{"compound": "Ta5Zr2C7", "space_group": "C2/m", "method": "DFT-PBEsol", "bulk modulus B_0 [GPa]": 312}
{"compound": "PtHfSe4", "space_group": "P2/m", "method": "PBE+D3(BJ)", "bulk modulus B_0 [GPa]": 39}